| Compound | Functional | Remark | d(C_ads–Cu_surf), shortest [Å] | d(O_ads–Cu_surf), shortest [Å] | Longest O–C bond in the adsorbed species [Å] | max. C-C bond length (adsorbate) [Å] |
|---|---|---|---|---|---|---|
| OC(O)CC(O)CO adsorbed on the Cu(111) surface | rev-vdW-DF2 | some starts fell apart, so it may be short-lived | 2.00 | 1.99 | 1.38 | 1.65 |